First-principles data

N(CH3)2 adlayer on the Hf/N-terminated HfN(100) surface, 1.03 nm² cell
functional: RPBE//rev-vdW-DF2
remark: not checked against measurements; a forced packing, past saturation; the program warned about an electronic state
ΔEf per adsorbate at θ = 6.8 nm⁻² (ref. CH4(g), NH3(g), H2(g)): 3.02 eV
ΔEf per adsorbate at θ = 7.8 nm⁻² (ref. CH4(g), NH3(g), H2(g)): 3.87 eV

Ti on an outer site of S in free-standing monolayer TiS3
functional: DFT-HSE06
remark: depends on the cell's size; such values missed their lab check
ε(0/-1) − Ev: 1.12 eV
Ec − ε(0/-1): -0.03 eV
Fermi-level position of the 0/-1 charge-state transition, with the vacuum level as zero: -4.64 eV

monoclinic (P21/c) Hf0.5Zr0.5O2 with Si on 6.25% of the cation sites, stress-free, one quasi-random Hf15Zr15Si2O64 cell
functional: DFT-PBEsol
remark: not checked against measurements
ΔE vs. Pca2_1: -50.5 meV per formula unit

reaction Rh(acac)(cod)* → Rh(CH3C(O)CHC(CH2)O)(cod)* + H* on Rh(111) precovered with 2.5 CH3 per nm², 1.57 nm² cell, acac: acetylacetonate, cod: 1,5-cyclooctadiene
functional: rev-vdW-DF2
remark: this method missed its lab check on clean surfaces' barriers; the search may have missed a lower arrangement of the layer
transition-state destabilisation relative to the clean surface, both energies referenced to the gas (positive = less stable): 0.22 eV

low-cristobalite SiO2(101) with 4.9 single silanol groups per square nanometre, reaction O-GaMe2* → O-Ga(CH2)* + CH4 (hydrogen transfer between ligands; following O-H* + GaMe3 → O-GaMe2* + CH4; the grafted Ga is bonded to one O and one OH of the surface), 1.63 nm² cell
functional: ωB97M-V//r2SCAN+rVV10
remark: not checked against measurements; other bonds change too
reaction energy to the separated products: -0.28 eV
reaction energy with products still adsorbed: -0.43 eV
E_des of the gaseous product: 0.15 eV

GaMe3 adsorbed on hydroxylated hexagonal La2O3(0001), with 10.0 OH per nm², coverage 0.83 per nm², intact
functional: RPBE-D3//r2SCAN+rVV10
remark: not checked against measurements; one of several forms of this termination; the surface is metastable, as it has a lower form; a bond of the surface opens
E_ads (negative for stable adsorption): -1.48 eV

Cl–Si(100)(2×1) with one Si–Cl bond per dimer atom, surface Cl atom (bonded to Ga of the adsorbate; 3.0 Å above the adsorbate-free surface's top heavy atom) beside reacted GaEt3 (split into C4H10ClGa (with Cl from the slab, with no bond to the surface) and C2H5 (on Si)), coverage 0.85 per nm²
functional: HSE06 ΔSCF on r2SCAN+rVV10 geometries
remark: its lab check passed, but had no case like this; other products may be lower
Cl 2p3/2 BE (vs. E_vac of the adsorbate-free surface, one-point calibration to experiment): 203.51 eV

polar orthorhombic (Pca21) Hf0.5Zr0.5O2 with Sc on 6.25% of the cation sites and compensating vacancies on 1.56% of the O sites, clamped to the polar phase's (111) plane at -1% biaxial strain, in its own lowest orientation, one quasi-random Hf15Zr15Sc2O63 cell
functional: DFT-PBEsol
remark: not checked against measurements
short lattice constant of the pseudocubic cell: 5.022 Å
intermediate edge length of the pseudocubic cell: 5.052 Å
longest pseudocubic lattice parameter: 5.207 Å

C2H4 on W(110)
functional: optB88-vdW//rev-vdW-DF2
remark: the same calculation in rev-vdW-DF2 missed its lab check
adsorption energy (negative values indicate binding): -1.70 eV
formation energy with CH4(g) and H2(g) as reference states: 0.61 eV

splitting of surface-bound Ta(CH3O)3(NH3) into surface-bound Ta(CH3O)2(NH3) and CH3O on the nitrogen-terminated (10-11) face of the epsilon phase of TaN
functional: harmonic transition-state theory on r2SCAN+rVV10//rev-vdW-DF2
remark: the same calculation in rev-vdW-DF2 missed its lab check on barriers
lg(k_fwd/s⁻¹) at 200 °C: 9.6
lg(k_fwd/s⁻¹) at 300 °C: 10.6
lg(k_fwd/s⁻¹) at 400 °C: 11.3
log10 of the reverse rate constant in s⁻¹ at 300 °C, per site at unit coverages: 3.7

m-HfO2, Si–Cu complex (Si_Hf–Cu_i), charge +1, C1 symmetry, atom: the defect's Si, with 5 O and 1 Cu as neighbours
functional: DFT-r2SCAN
remark: the structure may be metastable in r2SCAN
highest local vibrational mode (LVM) frequency with only this atom allowed to move: 588 cm^-1
second-highest vibrational wavenumber from the single-atom partial Hessian (all other atoms frozen): 505 cm^-1
lowest vibrational wavenumber from the single-atom partial Hessian (all other atoms frozen): 373 cm^-1

SiO2 on Si(001) under 1.5% biaxial compression, O vacancy (charge 0; 0.4 Å into the Si from the interface; nearest its centre are Si at 1.3 Å, Si at 1.4 Å and O at 2.4 Å) in a stack
functional: PBEsol on HSE06 geometries
remark: atoms' shifts narrowly missed their lab check; one small model of the interface
initial-state Si 2p binding energy shift due to the defect, for a single atom 3.2 Å from the defect centre: 0.10 eV
initial-state O 1s binding energy shift due to the defect, for a single atom 3.3 Å from the defect centre: 0.07 eV
initial-state Si 2p binding energy shift due to the defect, for a single atom 3.3 Å from the defect centre: 0.09 eV
initial-state Si 2p binding energy shift due to the defect, for a single atom 3.7 Å from the defect centre: -0.06 eV
initial-state ΔBE(Si 2p) due to the defect (avg. of 2 atoms, 3.8 Å from defect center): -0.03 eV
initial-state ΔBE(Si 2p) due to the defect (avg. of 2 atoms, 4.0 Å from defect center): 0.14 eV

SiOC(CF3)(CHC(CF3)(O))/Cu(111)
functional: r2SCAN+rVV10//rev-vdW-DF2
remark: the same calculation in rev-vdW-DF2 missed its lab check; some starts fell apart, so it may be short-lived
E_form relative to H2O, CH4, SiH4, HF and H2 gases: 9.58 eV

amorphous Ga-Zn-O with Ga:Zn = 1:1, Zn atom (bonded to 4 O; to 5 O without the defect; 2.17 Å from the defect) at an O vacancy (charge +2; the missing O was bonded to 2 Ga and 1 Zn; nearest metals Ga at 1.9 Å, Ga at 2.0 Å, Zn at 2.2 Å, Zn at 3.1 Å and Ga at 3.2 Å)
functional: DFT-r2SCAN
remark: not checked against measurements; a learned potential made the glass; without the cell's charged background, about 0.2 eV higher per unit of positive charge; with the core hole its sign may differ
initial-state Zn 1s core-level binding energy shift relative to the Zn average in the defect-free film: 0.09 eV
ΔEB(Zn 1s, initial state) with respect to the same site in the defect-free cell: 0.69 eV

one absorbed water molecule (undissociated or split into a hydroxyl pair) in an amorphous oxide with cation ratio In:Ga:Zn = 2:3:1, at a site beside a void where it rests at charge 0 as two hydroxyls, with O bonded to Zn at 2.03 Å, In at 2.17 Å, In at 2.49 Å, and O bonded to Zn at 2.00 Å, In at 2.18 Å, In at 2.29 Å
functional: DD-PBE0
remark: a learned potential made the glass; not checked against measurements, and a related check on crystals missed; one site in one model
energy of two hydroxyls relative to the intact molecule: -0.79 eV

the reaction H2O* + Br* → HBr* + OH* on Mo/N-terminated β-Mo2N(001)
functional: rev-vdW-DF2
remark: not checked against measurements
reaction energy E_rxn, non-interacting separate adsorbates: 1.55 eV

Si(NH2)2(OH)-N(SiH3)2 + H3O⁺ acid hydrolysis reaction in water (Si–N cleavage, silicon nitride cluster model), 3 further explicit waters, etchant at 1 mol/L, associative path
functional: LC-ωPBE-D3(BJ)/SMD//B3LYP-D4
remark: this method missed its lab check; probably overstates the barrier, as another protonated group would leave first; ωB97M-V's Si-N barriers are far below those from measured etch rates
Gibbs energy of activation at 25 °C taken as the largest increase from the reactants or any preceding minimum: 67.5 kJ/mol
log10(k_Eyring/s⁻¹) per bond at 25 °C with 1 mol/L etchant: 1.0

the reaction AlFI2* → AlI2* + F* on Al-terminated Al3Ta(110)
functional: r2SCAN+rVV10//rev-vdW-DF2
remark: this method puts whole depositions too far uphill
reaction energy E_rxn, non-interacting separate adsorbates: 0.76 eV

SiC (space group P63mc, no. 186), N on C's site at the threading edge (a-type) dislocation, 4H polytype, Burgers vector 1/3⟨11-20⟩, line along [0001], glide plane (1-100), lowest core structure found, one defect per 10.1 Å of line
functional: dielectric-dependent r2SCAN hybrid on r2SCAN geometries
remark: the same calculation in r2SCAN missed its lab check in Si; may not be converged with the cell's size; a better reconstructed core would probably bind less
binding energy to the dislocation (positive = attractive) for a mid-gap Fermi level, charge state -1 at the core and +1 in the bulk: 2.23 eV

V_O defect in amorphous In-Ga-Zn oxide, In/Ga/Zn = 1/3/6, 154-atom sample no. 6
functional: r2SCAN + transition-state theory
remark: a learned potential made the glass; not checked against measurements; corrected for the glass's own relaxation
log₁₀(D / cm² s⁻¹) at 100 °C for EF = E_CBM, including trapping at q = 0: -21.6
log₁₀(D / cm² s⁻¹) at 200 °C for EF = E_CBM, including trapping at q = 0: -17.7
log₁₀(D / cm² s⁻¹) at 300 °C for EF = E_CBM, including trapping at q = 0: -15.1
log₁₀(D / cm² s⁻¹) at 400 °C for EF = E_CBM, including trapping at q = 0: -13.3

amorphous In-Ga-Zn oxide (In:Ga:Zn = 2:1:1), 11 O atoms (those within 4 Å of the defect) at an O vacancy (charge 0; the missing O was bonded to 1 In and 2 Ga; nearest metals In at 1.5 Å, Ga at 1.7 Å, Ga at 2.8 Å, Zn at 3.2 Å and Zn at 3.3 Å)
functional: DFT-r2SCAN
remark: not checked against measurements; a learned potential made the glass
mean O 1s ΔBE (initial state, same atoms, defective minus defect-free): 0.02 eV

polar orthorhombic (Pca21) Hf0.5Zr0.5O2, (011) film at +3% biaxial strain, one quasi-random Hf16Zr16O64 cell
functional: HSE06 on r2SCAN+rVV10 geometries
remark: not checked against measurements
theoretical bandgap energy: 5.68 eV

monolayer SnSe2 on monolayer ZrSe2 in antiparallel AbC BaC stacking, sites lettered from the bottom, anions in capitals, strained to a common lattice
functional: optB86b-vdW
remark: not checked against measurements
valence band maximum with respect to the top-surface vacuum level: -5.837 eV
conduction band edge with respect to the vacuum level above the slab: -5.435 eV

single Ga atom on free-standing monolayer 1H-WSe2 with a single W vacancy
functional: rev-vdW-DF2 on r2SCAN+rVV10 geometries
remark: the same calculation in r2SCAN+rVV10 missed its lab check
binding energy at the most stable site, relative to the free atom (positive = bound): 4.16 eV
energy at the most stable site relative to an adatom on the pristine sheet: -3.40 eV

dissociation of adsorbed SiHF2 into adsorbed SiF2 and H on Si/Ti-terminated C54 TiSi2(131) (a < b < c setting)
functional: harmonic transition-state theory on rev-vdW-DF2
remark: this method missed its lab check on barriers
lg(k_fwd/s⁻¹) at 200 °C: 7.8
lg(k_fwd/s⁻¹) at 300 °C: 8.8
lg(k_fwd/s⁻¹) at 400 °C: 9.5
log10 of the reverse rate constant in s⁻¹ at 300 °C, per site at unit coverages: 9.4

β-Ga2O3 (C2/m) with 8.33% Ge occupancy of the Ga sublattice (N_Ge = 3.2×10²¹ cm⁻³), periodic array of neutral dopants, site beside 4 O, at the undoped r2SCAN lattice, site symmetry m, no spin-orbit coupling
functional: DFT-r2SCAN
remark: the same calculation in HSE06 missed its lab check; another form is close in energy, and other methods may prefer it
Burstein–Moss shift of the undoped host at the same electron concentration in the rigid-band approximation: 1.910 eV
m*e,opt of the undoped host in the RBA at matched carrier density: 0.593 m_0
rigid-band unscreened plasma energy of the pristine host at equal electron density: 2.72 eV

perovskite SrTiO3 with 1 Ba for Sr in 4 formula units, (001) film clamped to the lattice of SrMoO3, space group Pmm2
functional: r2SCAN+rVV10
remark: not checked against measurements; for one orientation of the dopants
Sr effective coordination number: 11.8
maximum displacement of strontium atoms from their ideal sites: 0.11 Å
average length of the bonds to titanium: 1.949 Å
d_min of Ti bonds: 1.878 Å
Ti effective coordination number: 5.6
maximum displacement of titanium atoms from their ideal sites: 0.14 Å

osbornite (TiN), interstitial He atom (He_i), in the lowest form on its migration path
functional: DFT-PBEsol
remark: not checked against measurements
triply degenerate eigenvalue of the elastic dipole tensor (> 0 for dilatation of the crystal): 10.6 eV

the aqueous cleavage of the Sn-O bond of Sn(OH)3-OGa(OH)2(H2O) (a cluster model of an oxide of In, Ga, Zn or Sn, such as IGZO or ITO) by HF, 3 further explicit waters, etchant at 1 mol/L, a path on which the metal first binds the new group
functional: ωB97M-V/SMD//B3LYP-D4
remark: this method missed its lab check; the metal has fewer neighbors than in many solids, so may react far more easily than its film; the metal may hold too few waters; ωB97M-V's barriers on metals are below measured ones; forms with a further bridge, which can be much lower, were left out
electronic part (gas phase) of the Gibbs activation barrier at 25 °C: 40.3 kJ/mol
implicit-solvent correction to the activation free energy at 25 °C: 7.7 kJ/mol
zero-point correction to the Gibbs free energy barrier at 25 °C: 2.1 kJ/mol
ΔH_therm contribution to ΔG‡(25 °C): -3.0 kJ/mol
entropy term (-TΔS) of the free energy barrier at 25 °C: 5.8 kJ/mol

the gas-phase dissociation As(O)H2⁻ → As(O)H + H⁻
functional: ωB97M-V//ωB97X-D3(BJ)
remark: not checked against measurements
E_diss at 0 K: 3.09 eV

freestanding (001)-oriented ZrO2 thin film 8 cation layers thick, cut from the ferroelectric orthorhombic Pca2_1 phase, polar axis c, with 1 × (OH⁻ added on the positive face and H⁺ added on the negative face) per 27 Å² cell
functional: HSE06 on r2SCAN+rVV10 geometries
remark: this method missed its lab check; sensitive to the arrangement of H; the k-mesh can miss a band edge
ionization energy from the bulk VBM at the positive polar surface: 7.59 eV
bulk-referenced ionization potential of the negatively polarized surface: 7.36 eV

perovskite CaTiO3 with 3 Sn for Ti in 8 formula units, one quasi-random cell, stress-free, space group P1
functional: r2SCAN+rVV10
remark: not checked against measurements
maximum displacement of oxygen atoms from their ideal sites: 0.65 Å